Q: What does BEEF-vdW on rev-vdW-DF2 geometries give for an ordered monolayer of the phosphonic acid C10H6F17O3P (R-PO(OH)2 → RPO3* + H2, R = 1H,1H,2H,2H-perfluorodecyl) on clean Cu(100) single-crystal surface (surface density 2.25 molecules per nm², 1 in each cell) (remark: this kind of calculation missed its lab check; such changes were mostly too negative)?
A: The ΔΦ is 1.59 eV.